Calculated properties

C12H8AgN5O3 in C2, at a pressure of 2 GPa
functional: HSE06+D3(BJ)
calculated band gap: 3.1 eV